Crystal  Space group  Case  Functional  Remark  Bulk modulus [GPa]
CoFe2Ni  P-6m2, #187  -  EAM (force field)  -  148
Y2AsBi  P4/mmm  -  DFT (PBEsol)  -  69
CeCs2I6  P-3m1, #164  -  DFT (PBEsol)  -  11
Bi2SnZr6  P-62m, #189  -  HSE06 hybrid DFT  -  112
lithium aluminum selenide  Aem2, #39  -  DFT (PBEsol)  -  38
FeV6W  P4/mmm, #123  -  SevenNet-l3i5 (machine-learned potential)  -  192
RePt5  P-62m  -  PET-OMAD-S (machine-learned potential)  -  285
Al3GaMn  Imma, #74  -  PET-OMat-S (machine-learned potential)  -  87
Al2HfMnO6  R3, #146  -  MACE-MPA-0 (machine-learned potential)  not the ground state  171
Cs3F3O3Te  R3, #146  -  SevenNet-l3i5 (machine-learned potential)  -  28
Ta4W5  P-3m1  -  r2SCAN meta-GGA  -  265
C2Mo2V  R-3m, #166  -  DFT (PBEsol)  -  300
silver metaphosphate  R-3, #148  -  PET-OMat-S (machine-learned potential)  -  120
fergusonite yttrium niobate  -  -  PET-OMat-S (machine-learned potential)  -  132
Sr4MgZn3Ge4  Imm2  -  SevenNet-0 (machine-learned potential)  -  36
In3GaN4  Pm-3m  -  PET-OMAD-S (machine-learned potential)  -  179
ordered Si0.5Ge0.5O2  I-4, #82  -  HSE06 hybrid DFT  -  27
ordered InAs0.2Sb0.8  I-4, #82  -  SevenNet-0+D3(BJ) (machine-learned potential)  -  43
CoTaTiW  F-43m, #216  -  HSE06 hybrid DFT  -  220
Ba2MnO6U  Fm-3m, #225  -  r2SCAN meta-GGA  doubtful: the cell is unstable against strain in DFT  117
CuPt4Ti  F-43m, #216  in the TiCo4Cu lattice  DFT (PBEsol)  -  888
Hf4Pt3Co  Pm  -  SevenNet-0 (machine-learned potential)  -  159
ordered MgBe2Se1.5Te1.5  P3m1, #156  -  DFT (PBEsol)  -  56
AgBi2Sb  Pmmm, #47  -  MACE-MPA-0 (machine-learned potential)  -  54